DFT results

[phonons alone in r²SCAN, at 300 K] Sr2Pd6As5 [I4/mmm]: electron MFP at room temperature (r²SCAN, incl. SOC correction if any) = 3.1 nm, phonon contribution to the electrical resistivity at room temperature = 51.79 μΩ cm
[r²SCAN+rVV10] CaTi2O5 [Pmmn]: cell volume per atom = 13 Å³ per atom
[r²SCAN] Sc2Pd3Ga [P-3m1]: E_f = -0.9 eV per atom
[r²SCAN] V3Al2O [P4132]: cell volume per atom = 12 Å³ per atom